First-principles data

- orthorhombic Mo₃Ni₂₀B₆ (molybdenum nickel boride) in Imm2, (1 1 0) facet, no spin: r2SCAN E_surf 2.2 J/m^2
- Ac3Pd4H12 in Im-3m: r2SCAN shear modulus 28 GPa, Young's modulus 76 GPa
- hexagonal ScHf₃N₄ (scandium hafnium nitride) in P6₃/mmc: r2SCAN ρ 11.44 g cm⁻³, energy relative to competing phases 4 meV per atom, energy of cohesion 7.29 eV per atom, electronic DOS g(E_F) 0.25 per eV per atom
- monoclinic CsNa₂P₁₁ (cesium sodium phosphide) in P2₁: r2SCAN E_form -0.3 eV per atom
- orthorhombic NaSi₂N₃ in Cmc2₁, (0 1 0) facet: r2SCAN E_surf 1.9 J/m^2
- tetragonal intermetallic Hf₂ReRh in P4/mmm: r2SCAN mean atomic volume 17 Å3/atom
- GaV5F24 in P-1: r2SCAN+rVV10 E_form -3.0 eV per atom
- tetragonal FeNi₄Zn₂B₂As in P4/mbm: r2SCAN magnetization M 0.0 μB per atom
- hexagonal Ba₂NiNbO₆ (barium nickel niobium oxide) in P6₃mc: r2SCAN+U E_form -2.7 eV per atom
- Ca3SbO in Pm-3m, (211) surface: r2SCAN E_vac − E_F 2.8 eV
- monoclinic Bi₃Ta₄SbO₁₆ in P2/c, (1 0 0) facet, slab: large: the study of adsorption in HSE06 (starting from r2SCAN's structures) E_ads of OH (HSE06) 1.82 eV
- trigonal intermetallic TiMo₂ in P3̄m1: r2SCAN magnetization M 0.0 μB per atom